Compound; Space group; Method; Electron effective mass [m_e]
Gd6BCl12; R-3; r2SCAN+rVV10; 1.60
Tl2ScInF6; R-3; DFT-r2SCAN; 0.70
NaLiPbSe2; C2/m; r2SCAN+rVV10; 0.27
CsSbO(OH)4; P-1; DFT-r2SCAN; 0.50
K3OCl; Pnma; r2SCAN+rVV10; 0.44
NaLuPdO3; C2/m; DFT-r2SCAN; 0.56
Na5CoH8; Cmmm; DFT-r2SCAN; 0.91
Th(C2O4)2·2H2O; C2/c; r2SCAN+rVV10; 13.00
CaSnS2; P21/c; DFT-r2SCAN; 0.26
Zn2FeV3O8; R-3m; r2SCAN+U; 6.40
Gd3InS6; Pnnm; DFT-r2SCAN; 0.69
TlCuThTe3; Cmcm; r2SCAN+rVV10; 0.91
Cs2(SH)Cl; P4/nmm; r2SCAN+rVV10; 0.53
RbPaPuO6; Imma; DFT-r2SCAN; 5.80
Fr2FeSe2; Ibam; r2SCAN+rVV10; 5.30
RbLiHo2O4; Cmcm; DFT-r2SCAN; 0.73
FrPbF3; R3c; DFT-r2SCAN; 0.81
K2EuIO6; Fm-3m; DFT-r2SCAN; 4.60
Cs2N2S; C2/c; r2SCAN+rVV10; 1.40
CaFeTaO5; C2/c; r2SCAN+U; 6.50
AlMoSbO6; P-31c; DFT-r2SCAN; 9.90
Fr4K2BiSb; P-6m2; r2SCAN+rVV10; 0.12
Y4N2S3; C2/m; DFT-r2SCAN; 1.10
GdErO2Se; P3m1; DFT-r2SCAN; 0.89